B2 YRh (Pm-3m) was studied in B3LYP, where its net spin moment equals 0.00 μB per atom. Within LDA, BaDy2CuO5 (Pnma) (remark: in its own antiferromagnetic order; 4f moments left out) is found to have a net spin moment of 0.00 μB per atom.